Simulation summary

- Ba2CuZn [Amm2]: MACE-MPA-0 (machine-learned potential) E_form -0.1 eV atom⁻¹
- V2MoB4(100) surface [Immm], slab thickness = 6.0 Å: PET-OMat-S (machine-learned potential) surface energy per unit area 3.3 J/m2